Calculated properties

Pt$_{3}$Se$_{4}$Te$_{2}$ (space group Cm, #8), 2D sheet, 2 layers thick | r2SCAN+D3(BJ) | mean distance to the nearest neighbour: 2.551 Å | height between the outermost atoms: 8.292 Å | mean spacing of the layers: 5.444 Å